Calculated properties

Within DFT (LDA), hexagonal CuBa2LiAs2 in P-6m2 (remark: doubtful: it includes the strain energy of another functional's geometry) is found to have a heat of formation of -0.86 eV per atom.
Within MS-PBEl, rhombohedral PtHf3S7Te in R3m is found to have a theoretical Eg of 0.63 eV.
Within MACE-MPA-0 (machine-learned potential), orthorhombic Pt2PdCs2Se4 in Fmmm is found to have an average volume per atom of 30.9 Å³/atom.
Within DFT (r2SCAN), Ta3Nb3As3SbP2 in C2 is found to have a heat of formation of -0.68 eV per atom.